DFT results

H4NF (P63mc) was studied in DFT (PBEsol), where its calculated band gap equals 6.25 eV.

Within HSEsol, Hf2GeSiO8 (I-4m2) is found to have a calculated band gap of 6.72 eV.